Calculated properties

gaseous B2Br4, name: diboron tetrabromide by ωB97M-V without VV10//ωB97X-D3(BJ) → dipole moment μ 0.00 D, isotropic static electronic polarizability 16.8 Å³